DFT results

Q: What does vdW-DF-C09 give for ordered Sr0.25Ca0.75ZrO3 (space group P-42m) (remark: doubtful: it includes the strain energy of another functional's geometry)?
A: The energy relative to the composition-weighted average of SrZrO3 and CaZrO3 in their I4/mcm forms is 1.828 meV/atom.

Task: estimate the HSE06 result for ordered Sr0.75Ca0.25ZrO3 (space group P-42m) (remark: doubtful: the cell and its end members may not have kept one structure).
Answer: energy relative to the composition-weighted average of SrZrO3 and CaZrO3 in their I4/mcm forms 2.812 meV/atom

Q: What does PBEsol give for ordered Sr0.5Ca0.5ZrO3 (space group I-42m)?
A: The energy relative to the composition-weighted average of SrZrO3 and CaZrO3 in their I4/mcm forms is -0.940 meV/atom.